Crystal	Symmetry	Case	Theory	N(E) within ~0.4 eV of EF [states/eV per atom]
HfZrCS	P-6m2	phosphorus replacing sulfur (P_S) (next to 6 Hf), substitution level 1/8	DFT (r2SCAN)	0.195
Ba2Pd4ZnAs3	P-4m2	Cu substituting for Pd (site 2 of 3), 1 in 16	hybrid DFT (HSE06)	0.357
YScCu	P4/nmm	-	BLYP	1.155
Hf2IrAl8	P4/mmm	neutral oxygen interstitial defect (O_i), 33-atom simulation cell	N12	0.354